DFT results

[r2SCAN+rVV10] hydroxylated α-cristobalite SiO2(101) (single silanols, 4.9 OH/nm²), band of the bend of OH bonded to In and Si (one mode per cell) at the reacting site before the step In-O-H* + HfCl4 → In-O-HfCl3* + HCl (earlier: InMe3 binds at O-H and loses Me as CH4, then H2O replaces the grafted group's Me with OH, releasing CH4 (twice)), in-plane cell area of 1.6 nm² (remark: not checked against measurements): absolute IR intensity A per cell (E-field perpendicular to the surface) = 140 km/mol